Simulation summary

Compound  Symmetry  Theory  Result
Ti2Co2Ir2GaAl  P-4m2  r2SCAN meta-GGA  bulk modulus B0 210 GPa
Cs4Ag2BiSb  Amm2  r²SCAN+rVV10 shifted to the HSE06 gap  n (E ∥ a, λ = 589 nm) 4.05; real part of the refractive index for E ∥ b at 589 nm 2.90; refractive index n in the crystallographic c direction at λ = 589 nm 4.34
Cs₂Sc₂HfTe₆ (cesium scandium hafnium telluride)  C2/m  r²SCAN+rVV10  size of the Sc NMR quadrupolar coupling CQ 3.51 MHz; Sc NQR frequency ν_NQR (highest line) 0.753 MHz; hafnium electric field gradient (Vzz) -3.47 ×10²¹ V/m²; electric field gradient asymmetry η at the hafnium nucleus 0.25; size of the Hf NMR quadrupolar coupling CQ 283 MHz; Hf NQR frequency ν_NQR (highest line) 60.2 MHz
Rb₃ScV₂O₈ (rubidium scandium vanadium oxide)  P3̄m1  r2SCAN meta-GGA  convex hull distance ΔE_hull 0.0 meV per atom; crystal binding energy relative to isolated atoms 5.51 eV/atom; D_calc 3.83 g/cm^3
Sr₆P₃N  R3̄  r²SCAN+rVV10  computed slope of the minimum direct gap vs. ln(V/V0) 1.64 eV; inverse volume compressibility 31.5 GPa
Tl₉SmTe₆ (thallium samarium telluride)  I4/m  r²SCAN+rVV10  bulk modulus B0 31 GPa
LuCm(PO₄)₂  I4̄m2  HSE06 hybrid DFT  computed minimum direct band gap 7.20 eV; computed band-gap energy (incl. SOC) 6.14 eV
NbCuSi₂ (niobium copper silicide)  P4/nmm  r2SCAN meta-GGA  number of 4d electrons per niobium atom in filled states 4.7; band center ε_4d − EF of occupied Nb states -3.01 eV; number of 3d electrons per copper atom in filled states 9.7; band center ε_3d − EF of occupied Cu states -4.15 eV; number of 3p electrons per silicon atom in filled states 2.8; band center ε_3p − EF of occupied Si states -4.28 eV